Within DFT-LDA, rhombohedral ZrSn3S8 [No. 166] (on the lattice of ZrSn3Se8) is found to have a theoretical Eg of 0.41 eV.
Within SCAN+rVV10, Ag2CdGeTe4 [I-42m] is found to have a volume of 31.3 A^3/atom.